First-principles data

* tetragonal rutile tin dioxide, fluorine–vacancy complex (FO–VSn), charge -3, atom: O with 2 Sn at 1.92 to 1.95 Å, 2.2 Å from the defect: r2SCAN ΔSCF (remark: such values missed their lab check) O 1s binding energy shift with respect to the pristine bulk -2.64 eV, initial-state component of the oxygen 1s XPS chemical shift, referenced to the defect-free host -2.70 eV, core-hole screening component of the oxygen 1s XPS chemical shift vs. the defect-free crystal 0.06 eV
* non-crystalline Al2O3 layer over a non-crystalline InGaZnO4 underlayer, O atom (bonded to 1 Ga at 1.82 Å, 1 Al at 1.82 Å and 1 In at 2.15 Å; 2.6 Å from the defect's centre; 0.2 Å into the amorphous Al2O3 from the interface) at an O vacancy with added N (charge -1; 2.6 Å into the amorphous Al2O3 from the interface) in a stack: r2SCAN ΔSCF on HSE06 geometries (remark: atoms' shifts narrowly missed their lab check; one small model of the interface; includes a wider rearrangement of the stack) O 1s core-level shift (CLS) referenced to the same atom in the defect-free cell -0.12 eV